Simulation summary

thiophene adsorbed on bare Cu(111), 1.14 intact molecules per nm² by r2SCAN+rVV10 => E_def(surface) 0.05 eV, distortion energy of the adsorbate, E_dist,ads 0.02 eV, interaction energy of the deformed adsorbate and surface -0.90 eV, adsorption energy contribution from nonlocal vdW correlation -0.49 eV
diffusion of the Ti vacancy along the metastable form of the coincidence interface of C54 TiSi2(001) with N-terminated wurtzite AlN(000-1), AlN strained 2.5% and 1.9% to fit a 4:9 ratio of surface cells at 0.1° rotation, in the setting with a shortest and c longest by RPBE (remark: the same calculation in r2SCAN missed its lab check; an idealized interface; the clean interface may be only metastable) => ΔEm ([110]) 2.25 eV, activation energy for in-plane migration normal to [110] 2.25 eV, lowest activation energy for migration along the boundary minus that in the bulk -1.32 eV, migration barrier in the easiest direction minus the bulk's, plus the segregation energy -3.60 eV
amorphous CaMgSi2O6 with one added Co atom, q = +3, EF = Eg/2 above the VBM, average of the lowest-energy sites of all cells by PBEsol on r2SCAN geometries (remark: not checked against measurements; a learned potential made the glass) => dissolution energy relative to bulk Co 3.64 eV, E_sol vs. isolated Co atom -2.18 eV
amorphous InGaZnO4, O atom (of a hydroxyl; neighbours Ga at 1.89 Å (which has 4 O), Zn at 2.01 Å (5 O); H at 0.971 Å; 0.97 Å from the defect) at interstitial H (charge +1; as a hydroxyl; nearest metals Zn at 2.2 Å, Ga at 2.4 Å, In at 2.7 Å, Ga at 2.8 Å and In at 2.9 Å) by LAK ΔSCF on r2SCAN geometries (remark: a learned potential made the glass; without the cell's charged background, about 0.2 eV higher per unit of positive charge) => O 1s XPS binding energy shift vs. the mean over O atoms in the defect-free film 1.63 eV
single Ir adatom at a B-type step on Ir(111) with Al in every other edge site by transition-state theory on RPBE with r2SCAN+rVV10's prefactor (remark: the same calculation in r2SCAN+rVV10 missed its lab check on barriers; the adatom is metastable, as it's lower once it enters or rearranges the surface; the added element's arrangement is assumed) => hop frequency per pathway on the terrace at 25 °C 1.6e+07 s⁻¹, hop frequency per pathway on the terrace at 100 °C 1.7e+08 s⁻¹, hop frequency per pathway on the terrace at 250 °C 2.6e+09 s⁻¹, hop frequency per pathway on the terrace at 400 °C 1.2e+10 s⁻¹
aqueous-phase scission of the silicon–nitrogen bond in Si(NH2)3-NHBH2 (a molecular model for SiBN) by the F⁻ ion, microsolvated by 3 extra waters, 1 mol/L etchant, associative route by r2SCAN-D4/SMD//B3LYP-D4 (remark: this method missed its lab check; ωB97M-V's Si-N barriers are far below those from measured etch rates) => activation free energy at 25 °C (largest rise from the reactants or any earlier minimum) 98.9 kJ mol⁻¹, log₁₀(k_TST/s⁻¹) per bond (25 °C, [etchant] = 1 M) -4.5
a-SiO2 (4.1 OH/nm²), full inhibitor layer of trimethoxy(phenyl)silane (bound by SiPh(OMe)3 + H* → SiC8H11O2* + CH4O), 1.45 nm² slab cell, inhibitor loading 2.1 molecules/nm² by optB88-vdW//r2SCAN+rVV10 (remark: r2SCAN+rVV10 missed its lab check on layers' densities and losses; one patch of a glass that a learned potential made; the slab has a lower form; this layer may not form) => mean ΔE_rxn per molecule -0.99 eV, re-adsorption reaction energy of the least strongly bound molecule -1.24 eV
gaseous Re(O)H, name: hydridooxorhenium by binary-encounter-Bethe (BEB) theory on Hartree-Fock orbitals with an ωB97M-V threshold (remark: not checked against measurements; Hartree-Fock's electronic state may differ from DFT's; a ground state's spin is unsure) => total EI cross section (70 eV) 6.83 Å², total EI cross section (100 eV) 6.71 Å², total EI cross section (200 eV) 5.47 Å², total EI cross section (500 eV) 3.30 Å², total EI cross section (1000 eV) 2.03 Å²
HN(CH3)2 adsorbate on CoSi2(111), Si-terminated by r2SCAN+rVV10//rev-vdW-DF2 (remark: the same calculation in rev-vdW-DF2 missed its lab check) => adsorbate binding energy (negative = attractive) -1.45 eV, formation energy taking CH4(g), NH3(g) and H2(g) as reference states 0.67 eV
bare Au(111), ordered monolayer of the thiol C6HF5S (R-SH → RS* + ½ H2, R = pentafluorophenyl), 2.75 molecules per nm², 1 per cell by rev-vdW-DF2 (remark: this kind of calculation missed its lab check; without the metal adatoms that real thiolates bind; such changes were mostly too negative; without the herringbone reconstruction) => ΔWF upon coating 0.08 eV
bare Mo(110), reaction nPrCOOH → C4H7O* + O* + H* (in which further bonds part too; nPrCOOH = butanoic acid), 1.12 nm² cell by rev-vdW-DF2//r2SCAN+rVV10 (remark: r2SCAN+rVV10 missed its lab check on barriers) => ΔE‡ (from the adsorbed state) 0.46 eV, transition-state energy relative to the separated reactants -1.33 eV
interstitial molecular H2 in amorphous Ga2O3 by HSE06 hybrid DFT (remark: a learned potential made the glass; not checked against measurements) => SD across sites bordering voids of the minimum one-step dissociation barrier of H2 to M–H and OH (charge state 0) 0.34 eV, std. dev. among sites neighboring voids of the lowest single-hop Ea for H2 migration (charge 0) 0.22 eV
gaseous AsH(NHMe)2⁺, doublet, cation of: bis(methylamino)arsine by ωB97X-D3(BJ) => As Hirshfeld charge 0.48 e, partial charge (Hirshfeld) of the lone H on central As 0.04 e, least positive Hirshfeld charge on one methylamido ligand 0.12 e, most positive Hirshfeld charge on one methylamido ligand 0.35 e, Hirshfeld spin population ρ_spin(As) 0.27, Hirshfeld ρs of the terminal H at the central As 0.05
vapor-phase oxidative addition (OA) step W(CO)5 + SiH2Cl2 → WH(SiHCl2)(CO)5 by transition-state theory with Eckart tunneling on ωB97M-V//ωB97X-D3(BJ) (remark: this method missed its lab check on rates; overstated, as the saddle lies below the reactants; may be far slower at low pressure) => log₁₀[k∞(100 °C)/(cm³ molec⁻¹ s⁻¹)] -11.6, log₁₀[k∞(200 °C)/(cm³ molec⁻¹ s⁻¹)] -12.3, log₁₀[k∞(300 °C)/(cm³ molec⁻¹ s⁻¹)] -12.8, log₁₀[k∞(400 °C)/(cm³ molec⁻¹ s⁻¹)] -13.1
Ru(CH2CHCHCH2)(PhEt) adsorbed on Ru(10-15), PhEt: ethylbenzene by r2SCAN+rVV10//rev-vdW-DF2 (remark: the same calculation in rev-vdW-DF2 missed its lab check on binding energies) => harmonic-oscillator adsorption free energy at 10 Pa, 200 °C -3.84 eV, harmonic-oscillator adsorption free energy at 10 Pa, 300 °C -3.57 eV, harmonic-oscillator adsorption free energy at 10 Pa, 400 °C -3.30 eV
an extra Rh atom in amorphous HfSiO4, charge 0, mean over cells' lowest sites by HSE06 on r2SCAN geometries (remark: not checked against measurements; a learned potential made the glass) => E_sol vs. isolated Rh atom -2.13 eV
aqueous conversion of [Cu(S2O3)(H2O)3] (square pyramidal, doublet, ligand bound by 1 S and 1 sulfuryl O) to [Cu(S2O3)(H2O)2] (square planar, doublet, ligand bound by 1 S and 1 sulfuryl O), balanced by liquid water; ligand, in any protonation state: thiosulfate by LC-ωPBE-D3(BJ)/SMD//B3LYP-D4 with no outer waters (remark: not checked against measurements) => standard ΔG at 25 °C 5.0 kJ mol⁻¹
gaseous bis(cyclopentadienyl)ruthenium (RuCp2), C atom (bonded to H, 2 C and Ru; one of 10 alike), molecule in isolation by r2SCAN ΔSCF on r2SCAN+rVV10 geometries (remark: its lab check passed, but lacked some of these elements) => vacuum-referenced C 1s core-level binding energy calibrated against one experimental peak 290.08 eV, ΔEB(C 1s) relative to C bound to 4 H in CH4(g) -0.76 eV, C 1s BE shift, initial-state part (reference: C bonded to 4 H in gas-phase CH4) 0.90 eV, final-state contribution to the C 1s core-level shift relative to C bonded to 4 H in gas-phase CH4 -1.66 eV
gaseous Zn(allyl), name: (allyl)zinc by binary-encounter-Bethe (BEB) theory on Hartree-Fock orbitals with an ωB97M-V threshold (remark: not checked against measurements) => Maxwellian electron-impact ionization rate coefficient at Te = 2 eV 9.6e-16 m³/s, Maxwellian electron-impact ionization rate coefficient at Te = 3 eV 4.9e-15 m³/s, Maxwellian electron-impact ionization rate coefficient at Te = 5 eV 2.2e-14 m³/s, Maxwellian electron-impact ionization rate coefficient at Te = 10 eV 9e-14 m³/s
the gas-phase dissociative electron attachment e⁻ + HfCl2(NH2) → HfCl2 + NH2⁻ by ωB97M-V//ωB97X-D3(BJ) (remark: not checked against measurements) => 0 K thermochemical threshold energy 3.75 eV
M-phase (P21/c) HfO2 (-111) film with 3 layers of metal ions and vacuum on both sides, F substituted for O at 2 F per O, 4 O replaced per 44 Å² on each face by HSE06 on r2SCAN+rVV10 geometries (remark: this method missed its lab check; the k-mesh can miss a band edge) => depth of the bulk valence band maximum below the average of the two surface vacuum levels 10.75 eV
ZrO2 (Pca2₁) doped with Ce at 6.25% of the cation sublattice, single-domain (001) epitaxial film at 0% in-plane biaxial strain, single Zr30Ce2O64 SQS, 1 ∥ long axis, 3 ∥ polarization defined relative to the fluorite phase by DFT (PBEsol) (remark: not checked against measurements) => elastic stiffness coefficient c11 (Voigt notation) 352 GPa, elastic stiffness coefficient c22 (Voigt notation) 370 GPa, elastic stiffness coefficient c33 (Voigt notation) 359 GPa, elastic stiffness coefficient c23 (Voigt notation) 128 GPa, elastic stiffness coefficient c13 (Voigt notation) 114 GPa, elastic stiffness coefficient c12 (Voigt notation) 145 GPa
clean (0001) surface of cobalt, reaction Ru(tmm)(CO)3 → Ru(tmm)(CO)2* + CO* (Ru(tmm)(CO)3 = tricarbonyl(trimethylenemethane)ruthenium) at a full inhibitor layer of 3-hexyne (bound by hexyne → C6H9* + ½ H2; 3.4 per nm²), 1.47 nm² supercell by r2SCAN+rVV10 (remark: not checked against measurements) => ΔE_rxn (separated reactants → adsorbed products) -0.26 eV
Rh(100) with one top-layer Rh atom replaced by Sb by rev-vdW-DF2 (remark: this method missed its lab check on pure metals) => Sb-on-Rh defect formation energy E_f (chemical potentials: gas-phase SbH3 − 3/2 H2 for Sb, elemental solid for Rh) -3.64 eV, segregation energy relative to the equivalent site 3.7 Å below the surface (negative if this site is favored) -1.93 eV